According to r2SCAN+rVV10, GaIn2Na(210) surface in P4/mmm has an electron work function of 3.44 eV.

According to r2SCAN meta-GGA, the (110) surface of Al5Te4Se4 in F-43m has an electron work function of 5.80 eV.

At the r2SCAN+rVV10 level, Bi3HgLi4(110) surface in P4/mmm shows an electron work function of 3.73 eV.

According to r2SCAN meta-GGA, the (010) surface of Mn2Co3Ga in Cmmm has an electron work function of 4.59 eV.

According to r2SCAN meta-GGA, SnCoU(10-10) surface in P-62m has an electron work function of 3.87 eV.

At the r2SCAN meta-GGA level, VYB4(010) surface in Pbam shows an electron work function of 4.18 eV.

According to r2SCAN meta-GGA, the (40-1) surface of NbW4 in C2/m has an electron work function of 4.70 eV.

According to r2SCAN meta-GGA, Y2B4C(100) surface in Pbam has an electron work function of 3.25 eV.

At the r2SCAN meta-GGA level, the (10-1) surface of Ti4ON in P2/m shows an electron work function of 3.51 eV.

At the r2SCAN meta-GGA level, Zr2Sb(112) surface in I4/mmm shows an electron work function of 3.81 eV.

At the r2SCAN meta-GGA level, Hf2Y3N4(001) surface in C2/m shows an electron work function of 3.77 eV.

According to r2SCAN+D4, the (10-14) surface of Ac2Ge2Te in R-3m has an electron work function of 2.78 eV.

At the r2SCAN meta-GGA level, the (010) surface of W2OsB2 in Pnnm shows an electron work function of 5.13 eV.

At the r2SCAN meta-GGA level, the (001) surface of Pd4GeSb in Pnma shows an electron work function of 4.66 eV.

According to r2SCAN meta-GGA, the (101) surface of NbMoB in Cmcm has an electron work function of 4.53 eV.

At the r2SCAN meta-GGA level, Ni3Pr4C5(100) surface in C2/m (NSP calculation) shows an electron work function of 2.81 eV.

According to r2SCAN meta-GGA, CoTcZr2(211) surface in Fm-3m has an electron work function of 3.53 eV.

According to r2SCAN+rVV10, the (211) surface of Cs4O in I41/amd has an electron work function of 1.93 eV.

According to r2SCAN meta-GGA, B2 PdMg(211) surface has an electron work function of 3.90 eV.

According to r2SCAN meta-GGA, L12 Al3Sc(110) surface has an electron work function of 4.00 eV.

At the r2SCAN meta-GGA level, Rh3Ca2Ge(0001) surface in R-3m shows an electron work function of 2.68 eV.

According to r2SCAN meta-GGA, the (112) surface of Nb5GaSb2 in I4/mcm has an electron work function of 3.81 eV.

According to r2SCAN+rVV10, Sn4Pd2Sr(401) surface in Cmcm has an electron work function of 3.81 eV.

At the r2SCAN meta-GGA level, the (011) surface of Hf2ZrIrN in Cmcm shows an electron work function of 3.68 eV.